First-principles data

At the DFT-r2SCAN level, the (10-10) facet of ScMoO2 (space group R-3m) (d_slab = 8.7 Å) (remark: doubtful: the cells may differ in a second way, such as a distortion that only some of them made, so their differences needn't come from the stated change) shows a density of states within about 0.2 eV of the Fermi energy of 0.354 states/eV per atom.
At the DFT-r2SCAN level, the (001) facet of SrMgAu (space group Pnma) (d_slab = 8.9 Å) shows a density of states within about 0.2 eV of the Fermi energy of 0.646 states/eV per atom.